First-principles data

regular C-C bond with added H near the interface of SiO2 on the polar faces of 4H-SiC (model 4), 4H-SiC(0001) Si-face/SiO2, interface no. 1, 1.1 Å on the semiconductor side | TASK (remark: one site in one model; shallow levels aren't counted; the passivant doesn't stay bonded at the defect; the defect moves or rebonds away from this site) | stable charge with the Fermi level at the VBM of 4H-SiC: 1 e | stable charge with the Fermi level at the CBM of 4H-SiC: -1 e